Q: What does TASK give for an O vacancy with 2 neighboring O replaced by 2 N, near the a-SiO₂/a-InGaZnO₄ interface (in the amorphous InGaZnO₄, 1.3 Å away from interface 1) (remark: one site in one model; a metastable level in HSE06; the glass itself may hold the carrier; the same calculation in HSE06 missed its lab check)?
A: The (+1/0) charge transition level above the a-InGaZnO₄ VBM is 0.46 eV.

Task: estimate the HISS result for an O-vacancy defect with NH added, near the a-Al₂O₃/a-InGaZnO₄ heterointerface (in the amorphous InGaZnO₄, 6.4 Å away from interface 1) (remark: one site in one model; a metastable level in HSE06; the passivant doesn't stay bonded at the defect; the same calculation in HSE06 missed its lab check).
Answer: (+2/+1) charge transition level above the a-InGaZnO₄ VBM 2.39 eV